DFT results

## SrSnS3 in R3m
rev-vdW-DF2 results
conduction-band effective mass: 0.25 m₀

## mercuric bromide, free-standing 2D crystal
PBE+D3(BJ) results
conduction-band effective mass: 1.11 m₀

## Ga4AlP5 in Imm2, No. 44, under biaxial strain of -3.6% in the (001) plane
GLLB-SC results
remark: doubtful: differences from other cells or methods may come from unequal k-meshes, smearings or other settings
conduction-band effective mass: 0.31 m₀

## Na2La2Si3O10 in I4/mmm
r2SCAN meta-GGA results
conduction-band effective mass: 1.24 m₀

## yttrium oxyorthogermanate in C2/c, No. 15
DFT (PBEsol) results
conduction-band effective mass: 0.46 m₀

## LaBiAl2O6 in I-42m
MS2 results
conduction-band effective mass: 0.30 m₀

## Sr3Sb4 in Fdd2, No. 43
r²SCAN+rVV10 results
conduction-band effective mass: 0.25 m₀

## Ag2HCl in R-3m, No. 166
DFT (PBE) results
conduction-band effective mass: 0.11 m₀

## YSc2GaN4 in R-3m, No. 166, R-3m site ordering, fraction of unlike pairs = 20%
DFT (PBE) results
conduction-band effective mass: 0.34 m₀

## Al4SeS3 in Pm, No. 6
DFT (PBEsol) results
conduction-band effective mass: 0.96 m₀

## tetragonal bismuth oxychloride
r²SCAN+rVV10 results
conduction-band effective mass: 0.35 m₀

## HfTi3O8 in Immm, No. 71, under biaxial strain of +2.4% in the (001) plane
r2SCAN meta-GGA results
remark: doubtful
conduction-band effective mass: 0.92 m₀